r2SCAN predicts that monoclinic Cd2Al2Te5 (space group C2) has a net magnetic moment μ of 0.00 μ_B/atom.
PBE gives LaPt5 (space group P6/mmm) a net magnetic moment μ of 0.00 μ_B/atom.
PBE predicts that hexagonal CsZnAs (space group P63/mmc) has a net magnetic moment μ of 0.00 μ_B/atom.
r²SCAN+rVV10 predicts that MgMn2N2 (space group C2/m) has a net magnetic moment μ of 0.00 μ_B/atom.